{"formula": "potassium hexafluoroarsenate(V) (KAsF6)", "sg": "R-3, No. 148", "xc": "r2SCAN+rVV10", "net magnetic moment μ [μB/atom]": 0.00}
{"formula": "BaGaSiH", "sg": "P3m1", "xc": "r2SCAN+rVV10", "net magnetic moment μ [μB/atom]": 0.00}